DFT results

We ran DFT-r2SCAN on ZrPdCuSi2 (I-4m2, no. 119) (remark: metallic, and in good metals electrons carry most of the heat) and found that its K/μ is 2.11, its longitudinal wave velocity is 6.21 km s⁻¹, its transverse sound velocity is 3.34 km s⁻¹, its mean acoustic wave velocity is 3.73 km s⁻¹, its Debye temperature (Θ_D) is 451 K and its lower limit of lattice thermal conductivity is 1.2 W/m-K.
When BiCmRu2O7 (Imma) is calculated with DFT-r2SCAN, the cell volume per atom is 12.6 Å^3/atom.